First-principles data

HfSnSe2S2 (space group Cm); r2SCAN+D3(BJ)-ATM (remark: doubtful: it includes the strain energy of another functional's geometry); energy of mixing from HfSnS4 and HfSnSe4 in the P3m1 structure: 3.985 meV/atom